When MgZr₂Ga [P4/mmm] is calculated with SG4, the formation enthalpy is -0.28 eV atom⁻¹.